Computed values

r2SCAN meta-GGA predicts that HfGaSe (P4/nmm) has a Hf NQCC (absolute value) of 328 MHz, a Hf NQR frequency ν<sub>NQR</sub> (highest line) of 70.4 MHz, an electric field gradient V<sub>zz</sub> at Se of -3.29 ×10²¹ V/m² and an asymmetry parameter of the electric field gradient at Se of 0.00.